First-principles data

* Th2MoC2 [I4/mmm, No. 139]: DFT-r2SCAN atomic volume 19.1 Å^3/atom
* K2S2O7 [C2/c, No. 15]: DFT-r2SCAN calculated band gap 6.28 eV